{"formula": "wurtzite beryllium monoxide", "sg": "#186", "case": "beryllium-site sodium", "xc": "DD-RSH-CAM", "distance from the Na atom to its nearest neighbour, O (charge +2) [Å]": 2.00, "displacement of the Na atom from the lattice site (charge +2) [Å]": 0.14, "distance from the Na atom to its nearest neighbour, O (charge +1) [Å]": 1.98, "displacement of the Na atom from the lattice site (charge +1) [Å]": 0.10, "distance from the Na atom to its nearest neighbour, O (charge 0) [Å]": 1.98, "displacement of the Na atom from the lattice site (charge 0) [Å]": 0.09}